We ran HSE06 on Al2B2O7Rb2 in P21/c, #14 and found that its calculated Eg (direct) is 6.08 eV and its calculated energy gap including spin-orbit interaction is 6.04 eV. We ran r²SCAN on SrSn2 in P63mc and found that its plasma energy ħω_p is 1.18 eV, its root mean square (RMS) electron velocity on the Fermi surface is 4.95 ×10⁵ m/s, its λ × ρ0 is 191 ×10⁻¹⁶ Ω m², its lowest plasma frequency ωp is 1.00 eV, its highest plasma frequency ωp in any direction is 1.26 eV and its electrical resistivity times electron mean free path (ρ·λ) for transport along the best axis is 169 ×10⁻¹⁶ Ω m². When BaO10Si3Yb2 in P21/m, #11 is calculated with HSE06, the calculated band gap is 4.83 eV. We ran r²SCAN on SnSiF6 in C2/c and found that its elastic stiffness constant C11 is 69.8 GPa, its elastic stiffness constant C12 is 4.6 GPa, its elastic stiffness constant C13 is 12.1 GPa, its elastic stiffness constant C22 is 51.8 GPa, its elastic stiffness constant C23 is 20.2 GPa and its elastic stiffness constant C33 is 59.1 GPa.